Simulation summary

Calculations on a neutral tellurium vacancy defect (v_Te) in KBiTe2 (space group R-3m) with r2SCAN+rVV10 yield a net magnetic moment of the vacancy supercell relative to the pristine supercell of 0.00 Bohr magnetons.
Calculations on a neutral sulfur vacancy defect (v_S) in BiAuS2 (space group Pnma) with HSE06+D3 yield a net magnetic moment of the vacancy supercell relative to the pristine supercell of 0.00 Bohr magnetons.
With DFT (r2SCAN), we obtain for a neutral Si vacancy in Si6C6H7 (space group Cm) a net magnetic moment of the vacancy supercell relative to the pristine supercell of 0.00 Bohr magnetons.
With r2SCAN+rVV10, we obtain for a neutral Sn vacancy in Mg4SnAs4 (space group Pnma) a net magnetic moment of the vacancy supercell relative to the pristine supercell of 0.00 Bohr magnetons.
Calculations on a neutral tellurium vacancy defect (v_Te) in Mg3ZnTe4 (space group I-42m) with hybrid DFT (HSE06) yield a net magnetic moment of the vacancy supercell relative to the pristine supercell of 0.00 Bohr magnetons.
With r2SCAN+rVV10, we obtain for a neutral tellurium vacancy defect (v_Te) in AgIn3As2Te2 (space group P-4m2) a net magnetic moment of the vacancy supercell relative to the pristine supercell of 0.00 Bohr magnetons.
Calculations on a neutral sulfur vacancy defect (v_S) in Ca3CdS4 (space group Pm-3m) with r2SCAN+rVV10 yield a net magnetic moment of the vacancy supercell relative to the pristine supercell of 0.00 Bohr magnetons.
With r2SCAN+rVV10, we obtain for a neutral tungsten vacancy defect (v_W) in W2SiS6 (space group P2) a net magnetic moment of the vacancy supercell relative to the pristine supercell of 0.00 Bohr magnetons.
With hybrid DFT (HSE06), we obtain for a neutral oxygen vacancy defect (v_O) in RbTaTeO6 (space group Imma) a net magnetic moment of the vacancy supercell relative to the pristine supercell of 0.00 Bohr magnetons.
With DFT (r2SCAN), we obtain for a neutral antimony vacancy defect (v_Sb) in Th6RuSb2 (space group P-62m) a net magnetic moment of the vacancy supercell relative to the pristine supercell of 0.00 Bohr magnetons.
Calculations on a neutral nickel vacancy defect (v_Ni) in Zr3NiPt2 (space group Cmcm) with DFT (r2SCAN) yield a net magnetic moment of the vacancy supercell relative to the pristine supercell of 0.00 Bohr magnetons.
Calculations on a neutral cadmium vacancy defect (v_Cd) in LiTlCd2Te4 (space group I-42m) with r2SCAN+rVV10 yield a net magnetic moment of the vacancy supercell relative to the pristine supercell of 0.00 Bohr magnetons.
Calculations on a neutral N vacancy in NaHf2N3 (space group P-3m1) with DFT (r2SCAN) yield a net magnetic moment of the vacancy supercell relative to the pristine supercell of 0.00 Bohr magnetons.
With DFT (r2SCAN), we obtain for a neutral sulfur vacancy defect (v_S) in Zn15Co16TiS32 (space group P-4) a net magnetic moment of the vacancy supercell relative to the pristine supercell of -2 Bohr magnetons.
With DFT (r2SCAN), we obtain for a neutral boron vacancy defect (v_B) in Be3B2N4 (space group P6_3mc) a net magnetic moment of the vacancy supercell relative to the pristine supercell of 3 Bohr magnetons.
Calculations on a neutral zinc vacancy defect (v_Zn) in Ni2Zn14Si17P31 (space group P2) with DFT (r2SCAN) yield a net magnetic moment of the vacancy supercell relative to the pristine supercell of 0.13 Bohr magnetons.